Simulation summary

According to r²SCAN+rVV10, the reaction Si-O + H2O → Si-OH + H-O of one molecule with one Si-O bond in Al$_{2}$SiO$_{5}$ glass (one typical bond, r = 1.61 Å, θ(Si–O–Si) = 144°, nearest neighbors of attacked Si: 4 O, of leaving O: 2 Si) (remark: a learned potential made the glass) has a zero-point correction to the reaction energy (from the free gas and the empty glass) of 0.12 eV. According to r²SCAN+rVV10, the reaction Ge (adatom) + Si (top layer) → Ge (top layer) + Si (adatom) (an adatom's exchange into the top layer) on clean Si(001)-2×1 at an in-plane strain of −3.0% (surface supercell of 2.22 nm²) has a zero-point correction to the reaction energy of 0.00 eV. At the r²SCAN+rVV10 level, the etch step (*Si)2(*SiF)Si• + Br2(g) → (*Si)2(*SiF)SiBr + Br(g) (the dangling bond taking Br from Br2) on Si(100)-(2×1), with one F on each dimer atom (1.18 nm² cell) (remark: other bonds change too; without the halogen atom's spin-orbit coupling) shows a zero-point correction to the reaction energy (from the separated reactants to the separated products) of 0.01 eV. At the r²SCAN+rVV10 level, the etch step *RuOCl2 + *Cl → RuOCl3(g) (the Ru is an adatom, and takes Cl from the terrace) on Ru(0001) with 1.0 Cl per nm² on its terrace (1.01 nm² cell) (remark: the open-shell product is less sure) shows a zero-point correction to the reaction energy (to the separated products) of -0.03 eV.